| crystal | symmetry | system | theory | remark | result |
|---|---|---|---|---|---|
| PbClI | P3m1, trigonal | ultrathin sheet, 3-layer slab | HSE12 | - | calculated bandgap 3.71 eV |
| LaPt4Al3 | R-3m, rhombohedral | Zn dopant on an Al site (8-fold site), 1 out of 21 | PET-OMat-S (machine-learned potential) | - | substitution energy 1.02 eV |
| Ti4AgC3 | P63/mmc, hexagonal | Cu dopant on an Ag site, dopant: Cu, 16.7% | DFT (r2SCAN) | - | density of electronic states g(E) within roughly 0.4 eV on either side of the Fermi level 0.434 states/eV per atom |
| ordered PtS0.5Te1.5 | C2/m, monoclinic | ultrathin sheet, thickness 1 layer | HSE06+D3(BJ) | - | calculated bandgap 0.81 eV |
| Ta2RuPt | I4/mmm, tetragonal | neutral Pt-on-Ta antisite defect, 32-atom supercell, referenced to the pure elements | DFT (r2SCAN) | - | formation energy -0.45 eV |
| IrCo | P-3m1, trigonal | (10-11) surface plane, 6.6 Å thick film | hybrid DFT (HSE06) | - | magnetization M 1.04 μ_B/atom |
| rhombohedral BiFeO3 | R3c | Ni substituting for Fe, 1 in 6 | B3LYP | - | calculated max. energy gap near EF 2.112 eV; calculated gap between the highest occupied and lowest unoccupied levels 0.000 eV; net magnetic moment of the simulation cell (spin only) 2 Bohr magnetons; maximum site-projected spin moment 4.032 Bohr magnetons |
| Ba4PdZn3 | Pmm2 | neutral Zn vacancy (site 2 of 3), 32-atom cell | DFT (r2SCAN) | - | density of electronic states g(E) within roughly 0.4 eV on either side of the Fermi level 0.860 states/eV per atom |
| Mg3Zn8Sn | P3m1 | neutral Zn vacancy (site 2 of 4), 36-atom cell | hybrid DFT (HSE06) | - | density of electronic states g(E) within roughly 0.4 eV on either side of the Fermi level 0.260 states/eV per atom |
| Ba3Au | Cmcm | neutral Ba vacancy (14-fold site), 24-atom cell, Au-rich | MS-B86bl | doubtful: it includes the strain energy of another functional's geometry | formation energy 0.71 eV |
| ScTa2Ru | Immm, orthorhombic | (010) surface plane, 4.5 Å thick film | hybrid DFT (HSE06) | doubtful: it includes the strain energy of another functional's geometry | E_surf 2.12 J m⁻² |
| Sc5CoGa4 | P4/mmm, tetragonal | (110) surface plane, 4.5 Å thick film | PBEsol+DMFT | - | maximum long-time d-shell magnetic moment in the paramagnetic phase 0.258 Bohr magnetons; max. d-shell μ_inst 1.473 Bohr magnetons; effective mass enhancement 1.088 |